{"compound": "Ba12Rh2Ag5", "space_group": "C2/m", "method": "DFT-r2SCAN", "product of resistivity and electron mean free path along the least favourable axis [×10⁻¹⁶ Ω m²]": 62.3}
{"compound": "Ca4ZnGa", "space_group": "P4/mmm", "method": "DFT-r2SCAN", "C_abs/V of a small sphere in water (400–700 nm) [μm²/μm³]": 51, "C_abs/V of a small sphere in water (700–1350 nm) [μm²/μm³]": 5.2}